According to r2SCANh, ordered OsTe1.5Se0.5 (P21) has a formation enthalpy of -0.20 eV/atom.
According to DFT (r2SCAN), CsUO3 (Pm-3m) has a highest magnetic moment on any atom of 0.95 Bohr magnetons, a magnetization of 0.00 T and an energy gain of the FM state over the most stable alternative spin configuration of -15 meV per magnetic atom.
Experimentally, LiMgGeS3 (phase not stated) has a density of 2.953 g/cm³ (calculated from X-ray cell). At the r2SCAN+rVV10 level, LiMgGeS3 (P-31m) shows a density of 2.97 g/cm³, an energy relative to competing phases of -11 meV/atom and an E_coh of 3.95 eV/atom.
According to r2SCAN+U, NaNi2Al2Ge2SbO12 (P-1) has a spin-spiral energy gain over the lowest collinear state of 0.0 meV per magnetic atom, a turn angle per unit length of the magnetic spiral of 0 ° per nm and an angular deviation δθ from collinearity for the nearest twisted spin pair in the magnetic spiral of 0.00 deg.
According to DFT (PBEsol), Ir4B3H (I4/mcm) has a magnetization M of 0.00 Bohr magnetons per atom.
At the r2SCAN+rVV10 level, the (102) surface plane of Al4BiSb3 (I-42m) shows a γ_surf of 0.71 J/m^2.
At the DFT (r2SCAN) level, Sc2Ti5Al13 (P4/mmm) shows an incompressibility of 103 GPa.
At the the study of a defect in HSE06 (on r2SCAN's structures) level, F on O's site in HoMoO4Cl (C2/m) (remark: 4f levels left out) shows a deepest defect level from the nearest band edge (HSE06) of 1.31 eV and a dopant donor ionisation energy from the conduction-band edge calculated with HSE06 of 1.31 eV.